Simulation summary

Q: What does PBEsol give for Zn_Al (next to 3 P and 1 Sb) in Al5PAsSb3 [No. 160] (1/20 substitution)?
A: The substitutional energy is 0.52 eV.

Q: What does r²SCAN give for In substituting for Cr in MgCrF6 [R-3] (1 in 4) (remark: doubtful)?
A: The substitutional energy is 2.71 eV.

Task: estimate the OFR2 result for Ir_Nb in A15 Nb3Al (1/24 substitution) (remark: doubtful: it includes the strain energy of another functional's geometry).
Answer: substitutional energy -1.49 eV

Q: What does rev-vdW-DF2 give for Bi substituting for Se (next to 3 Ta) in TaMoS3Se [P3m1] (1 in 6) (remark: doubtful: it includes the strain energy of another functional's geometry)?
A: The substitutional energy is 1.89 eV.

Task: estimate the PBEsol result for Au_Ni in HfCoNi4 [No. 216] (1/16 substitution).
Answer: substitutional energy 0.62 eV

Task: estimate the PBEsol result for Hf_Zr in L12 ZrRh3 (1/8 substitution).
Answer: substitutional energy -0.17 eV

Q: What does HSE06 give for Ga_Si in Mo4C3Si [No. 25] (1/4 substitution)?
A: The substitutional energy is 1.76 eV.

Task: estimate the r²SCAN result for Si_As in Rb2KAs [No. 194] (1/8 substitution).
Answer: substitutional energy 2.95 eV